Computed values

[transition-state theory on optB88-vdW//r2SCAN+rVV10] amorphous Si3N4 with 4.3 NH2 and 4.3 NH per nm², MoO2Br2 adsorbed on a full inhibitor layer of acetic acid (bound by AcOH + NH2* → C2H3O2* + NH3; 4.3 per nm²), less one molecule per cell,, 1.16 nm² cell, gas at 10 Pa (remark: not checked against measurements; one patch of a glass that a learned potential made; the slab has a lower form; with estimated vibrations): log10(equilibrium coverage) of the molecularly adsorbed species at 400 °C, as a fraction of sites and with reactions neglected = -4.0
[transition-state theory on r2SCAN+rVV10] bare W(110) surface, Mo(CO)6 adsorbed on a full inhibitor layer of butyltrihydroxysilane (bound by Si(nBu)(OH)3 → SiC4H11O3* + ½ H2; 5.4 per nm²), lateral cell area 1.48 nm², under 10 Pa of gas (remark: not checked against measurements; with estimated vibrations): log10(equilibrium coverage) of the molecularly adsorbed species at 250 °C, as a fraction of sites and with reactions neglected = -9.3